amorphous oxide with a metal composition of In:Ga:Zn = 3:2:1, In atom (with a share of the trapped electrons; neighbours O at 2.11, 2.12 and 2.17 Å; nearest metal In at 2.90 Å; 3.02 Å from the defect) at interstitial H (charge -1; as a hydroxyl; nearest metals Ga at 2.4 Å, In at 2.5 Å, In at 2.8 Å, In at 3.0 Å and In at 3.6 Å) / r²SCAN (remark: a learned potential made the glass; it may ionize in a larger cell; metals trap two of the electrons, and in HSE06 such forms are almost never as stable as charge +1) / s-electron gain inside the atomic sphere vs. the same atom with no defect: 0.17
amorphous In-Ga oxide (In:Ga = 1:5), Ga atom (with a share of the trapped electrons; neighbours O at 1.91, 1.92, 1.99 and 2.01 Å; nearest metal Ga at 2.80 Å; 1.83 Å from the defect) at an O vacancy holding one H (charge -1; as H on metal; the missing O was bonded to 4 Ga; nearest metals Ga at 1.4 Å, Ga at 1.8 Å, Ga at 2.3 Å, Ga at 2.5 Å and Ga at 3.3 Å) / r²SCAN (remark: a learned potential made the glass; it may ionize in a larger cell; metals trap two of the electrons, and in HSE06 such forms are almost never as stable as charge +1) / s-electron gain inside the atomic sphere vs. the same atom with no defect: 0.05